MACE-MPA-0+D3(BJ) (machine-learned potential) predicts that MgAg2SiS4 [I-42m] (remark: without LO-TO splitting) has a highest-frequency Γ mode without LO–TO splitting of 482 cm-1. PBEsol predicts that the Ni2AuZn(100) surface [I-4m2] (7.5 Å thick film) has a surface energy γ of 1.9 J m-2. r2SCAN+D3(BJ)-ATM gives the V8AlGe2(001) surface [C2/m] (16.8 Å thick film) a density of states within about 0.2 eV of the Fermi energy of 0.843 states/eV per atom. r2SCAN+SOC gives Au substituting for Pt (next to 9 Cu and 3 Pt) in PtCu [Pmc21] (1 in 12) (remark: doubtful: it includes the strain energy of another functional's geometry) a substitutional energy of 0.2 eV. PBEsol gives the Ti2MoGe2(100) surface [P4/mbm] (13.2 Å thick film) a work function φ of 4.3 eV. LDA predicts that thortveitite-type In2Si2O7 has a calculated largest eigenvalue gap in the neighborhood of the Fermi level of 2.911 eV and a calculated highest occupied to lowest unoccupied eigenvalue gap of 2.911 eV. HSE06 gives the (010) surface of NaO2Br [P21/c] (5.7 Å film) a calculated minimum direct band gap of 3.719 eV. PBEsol predicts that TiFe2Al5 [I4/mmm] (remark: doubtful: it relaxed to a cell whose proportions differ from the given one's by over 8%) has a lowest zone-center optical phonon frequency (negative if imaginary) of 180.2 cm-1. PBEsol gives the AgInSe2(11-20) surface [R-3m] (5.9 Å thick film) a work function φ of 4.8 eV. PET-OMat-S (machine-learned potential) predicts that Ta4TiTl3 [Cmmm] has a ΔEf of 0.4 eV atom⁻¹. PBEsol predicts that Li substituting for Pt in L12 PtNi3 [Pm-3m] (1 in 8) has a density of states within about 0.4 eV of the Fermi energy of 1.463 states/eV per atom, a near-EF spin polarization of -50.62 %, a total spin magnetic moment of the cell of 17.77 Bohr magnetons and a maximum spin magnetic moment on a single atom of 0.680 Bohr magnetons. PBEsol predicts that the Mg3Pt7(100) surface [C2/m] (13.9 Å thick film) has a surface energy γ of 1.6 J m-2. r²SCAN gives neutral antisite Al on the Sb sublattice (AlSb) in InAlPSb [P3m1] (36-atom supercell) an average outward breathing displacement of the defect's nearest neighbours of -0.137 Å and a largest displacement of a host atom of 0.257 Å. TASK predicts that a Pd substitutional on Si (PdSi) in chalcopyrite MgSiAs2 [I-42d] (substitution level 1/16) has a total spin magnetic moment of the cell of 1.989 Bohr magnetons and a maximum spin magnetic moment on a single atom of 0.524 Bohr magnetons. HSE06 gives La4Ti2Zn2BiAs3O4 [Fmm2] a density of states within about 0.4 eV of the Fermi energy of 0.342 states/eV per atom. mTASK gives Sc2SeS [R3m] a density of states within about 0.2 eV of the Fermi energy of 0.157 states/eV per atom and an avg. Fermi velocity vF of 2.721 10⁵ m/s. HSE06 predicts that the (010) surface of Sc3P [Pnma] (4.1 Å film) has a work function φ of 3.1 eV. r²SCAN predicts that neutral antisite Zr on the Sn sublattice (ZrSn) (site 3 of 5) in ScZr4Ni5Sn5 [R3m] (45-atom supercell) has an average outward breathing displacement of the defect's nearest neighbours of -0.100 Å and a largest displacement of a host atom of 0.106 Å. LDA gives the InGaAl3Sb5(11-20) surface [R3m] (4.4 Å thick film) an electron affinity of 3.7 eV. HSE06 predicts that Cu2HgSiSe2Te2 [Fmm2] has a crystallographic density Dx of 6.268 g/cm^3, a ⟨dNN⟩ of 2.455 Å, a lattice parameter a of 8.396 Å, a b of 8.506 Å, a lattice parameter c of 11.41 Å and an average bond length from Se to its 3 closest atoms of 2.408 Å. OFR2 predicts that LaRuIrGa2 [I-4m2] has a calculated bandgap of 0.0 eV. LDA (VWN) predicts that a neutral Al monovacancy (VAl) in Sr3AlO [Pm-3m] (40-atom supercell) has a density of states within about 0.4 eV of the Fermi energy of 0.590 states/eV per atom. PET-OMat-S (machine-learned potential) predicts that TaNb3Au8 [Immm] has a S-wave velocity of the polycrystalline material of 2.016 km s⁻¹ and an elastic Debye temperature θD of 259.7 K. PET-MAD-S 1.6 (machine-learned potential) predicts that a Ta substitutional on Hf (Ta_Hf) (6-fold site) in Hf10VSnSb4 [C2] (substitution level 1/20) has a substitutional energy of 0.5 eV.